Task: estimate the HISS result for a Si vacancy near the interface of pseudomorphic Si0.75Ge0.25 on Si(001) (3.4 Å into the Si0.75Ge0.25 from interface 1) (remark: one site in one model; shallow levels aren't counted; a nearby site is lower; a lower state of another sort isn't counted).
Answer: stable charge with the Fermi level at the VBM of Si0.75Ge0.25 1 e and stable charge with the Fermi level at the CBM of Si0.75Ge0.25 -2 e